Q: What does PET-MAD-S 1.6 (machine-learned potential) give for the (010) surface of CsAu2P (Cmcm) (21.6 Å film)?
A: The surface energy σ is 0.21 J/m².

Task: estimate the LDA (VWN) result for a (110)-oriented surface of TaPd (P4/mmm, #123) (9.8 Å thin film) (remark: doubtful: it includes the strain energy of another functional's geometry).
Answer: surface energy σ 2.77 J/m²

Task: estimate the HSE06 hybrid DFT result for the (001) surface of Sr2AgGe2 (C2/m) (9.8 Å film) (remark: doubtful: it includes the strain energy of another functional's geometry).
Answer: surface energy σ 0.99 J/m²

Q: What does DFT-LDA give for a (100)-oriented surface of Sc2ZrGa2 (P4/mbm, #127) (11.4 Å thin film) (remark: doubtful: it includes the strain energy of another functional's geometry)?
A: The surface energy σ is 1.87 J/m².

Q: What does OFR2 give for a (110)-oriented surface of IrRhZnAl (F-43m, #216) (6.3 Å thin film) (remark: doubtful: it includes the strain energy of another functional's geometry)?
A: The surface energy σ is 2.18 J/m².

Task: estimate the r2SCAN meta-GGA result for a (11-20)-oriented surface of Ti2Ru4PtAl3 (R3m, #160) (6.4 Å thin film).
Answer: surface energy σ 2.55 J/m²

Task: estimate the DFT (PBEsol) result for the (001) surface of rock-salt TaC (Fm-3m) (8.9 Å film).
Answer: surface energy σ 1.88 J/m²
Experiment gives TaC (phase not stated) a mean surface energy of 1.29 J/m² (1373 K).

Q: What does HSE06 hybrid DFT give for the (11-20) surface of Mn2ZnC (R3m) (5.6 Å film) (remark: doubtful: it includes the strain energy of another functional's geometry)?
A: The surface energy σ is 1.78 J/m².

Task: estimate the HSE06 hybrid DFT result for a (100)-oriented surface of InGa2Sn (P4/nmm, #129) (9.8 Å thin film) (remark: doubtful: it includes the strain energy of another functional's geometry).
Answer: surface energy σ 0.36 J/m²

Q: What does DFT-LDA give for a (10-11)-oriented surface of YAgSSe (R-3m, #166) (11.2 Å thin film)?
A: The surface energy σ is 0.93 J/m².

Task: estimate the MS0 result for a (100)-oriented surface of YbNi2B2C (I4/mmm, #139) (3.5 Å thin film) (remark: doubtful: it includes the strain energy of another functional's geometry).
Answer: surface energy σ 2.04 J/m²

Q: What does DFT (PBEsol) give for the (10-11) surface of SrRu2O6 (P-31m) (6.8 Å film)?
A: The surface energy σ is 0.70 J/m².

Task: estimate the DFT (PBEsol) result for the (100) surface of BaCaCdPAs (Cmc21) (8.7 Å film).
Answer: surface energy σ 0.90 J/m²

Q: What does DFT (PBEsol) give for the (001) surface of cotunnite PbCl2 (Pnma) (5.0 Å film)?
A: The surface energy σ is 0.25 J/m².

Q: What does r2SCAN meta-GGA give for the (100) surface of Mg4Bi2N (I4/mmm) (6.5 Å film)?
A: The surface energy σ is 0.72 J/m².

Task: estimate the DFT-LDA result for the (11-20) surface of Li3AcBi2 (P-3m1) (9.5 Å film) (remark: doubtful: it includes the strain energy of another functional's geometry).
Answer: surface energy σ 0.71 J/m²

Task: estimate the r2SCAN meta-GGA result for a (010)-oriented surface of Cu2HgSiSeTe3 (Cm, #8) (4.3 Å thin film) (remark: doubtful: the cells may differ in a second way, such as a distortion that only some of them made, so their differences needn't come from the stated change).
Answer: surface energy σ 0.33 J/m²

Q: What does PET-OMat-S (machine-learned potential) give for the (010) surface of Ru3Pt2Ag (Cm) (4.1 Å film)?
A: The surface energy σ is 2.10 J/m².

Task: estimate the HSEsol result for a (10-10)-oriented surface of Co2Pd (P-62m, #189) (11.7 Å thin film) (remark: doubtful: it includes the strain energy of another functional's geometry).
Answer: surface energy σ 1.54 J/m²

Task: estimate the r2SCAN+rVV10 result for a (11-20)-oriented surface of Ba2NiCu (R3m, #160) (6.4 Å thin film).
Answer: surface energy σ 0.62 J/m²

Q: What does MS0 give for a (10-10)-oriented surface of BaSr (P-3m1, #164) (7.4 Å thin film) (remark: doubtful: it includes the strain energy of another functional's geometry)?
A: The surface energy σ is 0.33 J/m².

Task: estimate the HISS result for a (100)-oriented surface of Cs2AuMnBr6 (I4/mmm, #139) (15.4 Å thin film) (remark: doubtful: it includes the strain energy of another functional's geometry).
Answer: surface energy σ 0.09 J/m²

Q: What does r2SCAN meta-GGA give for a (100)-oriented surface of LaNiBN (P4/nmm, #129) (7.4 Å thin film)?
A: The surface energy σ is 1.65 J/m².

Q: What does HISS give for a (100)-oriented surface of Pt5NiGeSi2 (I-4m2, #119) (5.8 Å thin film) (remark: doubtful: it includes the strain energy of another functional's geometry)?
A: The surface energy σ is 1.52 J/m².

Task: estimate the DFT (PBEsol) result for a (110)-oriented surface of Ca2AuBi (Fm-3m, #225) (10.6 Å thin film).
Answer: surface energy σ 0.59 J/m²

Task: estimate the optPBE-vdW result for the (001) surface of TaPd2 (I4/mmm) (4.2 Å film).
Answer: surface energy σ 2.06 J/m²

Q: What does HSE06 hybrid DFT give for a (11-20)-oriented surface of CoCu3 (P-6m2, #187) (7.5 Å thin film) (remark: doubtful: it includes the strain energy of another functional's geometry)?
A: The surface energy σ is 1.60 J/m².

Task: estimate the HSE06 hybrid DFT result for a (100)-oriented surface of MoNi5 (Cmmm, #65) (3.6 Å thin film) (remark: doubtful: it includes the strain energy of another functional's geometry).
Answer: surface energy σ 2.51 J/m²

Q: What does rigid-ion Morse (force field) give for a (010)-oriented surface of CaAl2O4 (P21/m, #11) (3.8 Å thin film)?
A: The surface energy σ is 1.54 J/m².

Q: What does HSE06 hybrid DFT give for a (11-20)-oriented surface of BaCaS2 (P63/mmc, #194) (6.2 Å thin film)?
A: The surface energy σ is 0.70 J/m².

Task: estimate the r2SCAN meta-GGA result for a (100)-oriented surface of CaCo2Si2 (I4/mmm, #139) (11.5 Å thin film).
Answer: surface energy σ 2.00 J/m²

Q: What does DFT (PBEsol) give for a (101)-oriented surface of MgY3Ir2 (P4/mmm, #123) (9.9 Å thin film)?
A: The surface energy σ is 1.56 J/m².